Calculated properties

Formula, Space group, System, Theory, Remark, Energy of formation [eV per atom]
Pt4 Se10 Sn1, C2/m, "two-dimensional structure, 1-layer", PBE+D3(BJ), -, -0.24
HfZr3Au6In6, I-42m, -, r²SCAN, -, -0.39
Nb1 S1 Te3 W1, -, two-dimensional structure, PBEsol, -, -0.42
Mo3 Re1 S5 Se2 Te1, Pm, -, LDA, doubtful: it includes the strain energy of another functional's geometry, -0.72
C3 Hf2 N1 Ti2, R3m, -, PBE, doubtful: it includes the strain energy of another functional's geometry, -1.20
TiSnSe4, P2/m, "sheet, 1 layer", PET-OMat-S (machine-learned potential), doubtful: it includes the strain energy of another functional's geometry, -0.67
Sc1 Se2 Tl1, R-3m, -, PBE, doubtful: it includes the strain energy of another functional's geometry, -1.31
Cd4 S1 Se1 Te2, P-42m, -, PBEsol, -, -0.47
Br2 K2 O1 Rb2, Imm2, -, PBEsol, doubtful: it includes the strain energy of another functional's geometry, -1.51
Hf1 Te8 W1, P422, -, PBE, doubtful: it includes the strain energy of another functional's geometry, -0.20
Lu2VAsO8, I-4m2, -, PBEsol, -, -2.73
Mo3 Pt1 Se4 Te4, Pm, -, rVV10, -, -0.23